Simulation summary

| Crystal | Case | Theory | Remark | Result |
|---|---|---|---|---|
| Si₂H₆ on unpassivated CoSi₂(111), Si-Co-Si trilayer-terminated | non-dissociative adsorption, θ = 0.91 nm⁻² | vdW-DF2 | not checked against measurements; at best metastable, as a reacted form is lower in r2SCAN+rVV10 | adsorption energy (negative if bound) -0.30 eV |
| W at the (20-21)[1-210] symmetric tilt grain boundary in hcp Ru | substituting for Ru, 4.18 solute atoms per nm² | LAK + Landauer transport | the same calculation in r2SCAN missed its lab check on pure metals' clean boundaries; may not be converged | excess specific resistance relative to the clean boundary 0.089 fΩ m²; specific resistance 0.555 fΩ m²; mean electron reflection probability 45.5 %; specific Landauer conductance (per unit area) 0.8195 ×10¹⁵ S/m² |
| the gas-phase reaction Al(CH3)3 + SiH(OSiH3)3 → AlH(CH3)2 + Si(CH3)(OSiH3)3 | second reactant: a molecular model of a hydride; surface modeled: silica | PBE0-D3(BJ)//ωB97X-D3(BJ) | not checked against measurements | enthalpy barrier at 298 K with respect to the free reactants on the singlet potential energy surface 59.4 kJ mol⁻¹ |
| hexamethyldisiloxane adsorbed on hydroxylated α-Al2O3(0001), with 15.3 bridging OH per nm² | non-dissociative adsorption, θ = 0.73 nm⁻² | ωB97M-V//r²SCAN+rVV10 | not checked against measurements | adsorption energy (negative if bound) -0.84 eV |